Calculated properties

r2SCAN+rVV10 run on Pd2S3 (R-3m, no. 166) finished: N(E) within ~0.2 eV of E_F = 0.538 states/eV per atom, G_Hill = 35.93 GPa, Young's modulus (Voigt–Reuss–Hill average) = 93.61 GPa, C11 = 141.7 GPa, C12 = 73.19 GPa, C13 = 52.81 GPa
LDA run on Ga4N2AsSb (P-4m2, no. 115) finished: N(E) within ~0.2 eV of E_F = 0.235 states/eV per atom